SrSi2 (R-3m); DFT (PBEsol); electronic DOS in a window of about ±0.4 eV centered on the Fermi energy: 0.209 states/eV per atom
CuWO3F2 (P21/m), substitutional Ag on the Cu site (Ag(Cu)), 1 in 4; AK13 (remark: doubtful); total magnetization of the cell: 0.000 μ_B; highest spin moment of any atom: 0.734 μ_B
SrZn3 (R-3m); DFT (PBEsol); compression modulus: 48 GPa
Ta15W (Pm-3m), V substituting for Ta (site 1 of 4), 1 in 30; hybrid DFT (HSE06); ΔE_sub: 0.42 eV
Na4Cd4As3P (P-43m); PET-MAD-S 1.6 (machine-learned potential); compression modulus: 45 GPa
ordered Cd0.5Zn0.5S (P-4m2), (100) surface plane, 5.9 Å film; DFT (LDA); VBM depth below vacuum: 5.90 eV
La4P4SeS3 (Pmn21); PET-OMAD-S+D3(BJ) (machine-learned potential); cell volume per atom: 22.1 Å³/atom
Pt2Al3 (P-3m1), substitutional vanadium on the Pt site, 1 in 18; DFT (r2SCAN); ΔE_sub: 3.49 eV
MgRhCoSi (F-43m), (110) surface, 8.2 Å film; DFT (PBEsol); surface energy σ: 1.63 J m-2
Hg2ZnSeTe2 (Cm), (010) surface plane, 6.6 Å film; DFT (PBEsol); conduction band minimum below the vacuum level: 4.14 eV
Mg2GaAl3O8 (R3m), P substituting for O (next to 3 Al and 1 Mg), 1 in 32; DFT (PBEsol); total magnetization of the cell: 1 μ_B; highest spin moment of any atom: 0.411 μ_B
SrMnTeO6 (P312), neutral Kr interstitial (Kr(i)), 27-atom cell, from the pure elements; DFT (PBEsol); energy of formation: 4.43 eV
Sn4Si4CGe7 (P1), Sb substituting for Si (site 4 of 4), 1 in 8; PBEsol+D3(BJ) (remark: doubtful: it includes the strain energy of another functional's geometry); ΔE_sub: 0.78 eV
Sc3In3Ga2N8 (P2/m), neutral missing In atom (v(In)) (site 2 of 2), 32-atom cell, from the pure elements; DFT (LDA) (remark: doubtful: it includes the strain energy of another functional's geometry); energy of formation: 3.90 eV
WIr2Al8 (Immm), (001) surface plane, 16.5 Å film; DFT (PBEsol); electron work function: 4.78 eV
W4Rh5Zn (P4/mmm), Ag substituting for Rh (site 2 of 3), 20% Ag; DFT (LDA); electronic DOS in a window of about ±0.4 eV centered on the Fermi energy: 0.602 states/eV per atom